Simulation summary

Crystal; Symmetry; Case; Theory; Remark; Change in the work of rigid separation from the pure host value, per molybdenum atom [eV]; Maximum traction under rigid separation [GPa]; Relative change in cohesive strength (peak traction) vs. the pure crystal [%]
Cu; Fm-3m, no. 225; (111) cleavage with Mo replacing Cu atoms at the fracture plane, Mo areal density 4.52 nm⁻², i.e. 1 per 4 in-plane primitive cells, uncharged cell, interlayer spacing 2.06 Å at the cut; r2SCAN; not checked against measurements; 0.08; 22.8; 2.4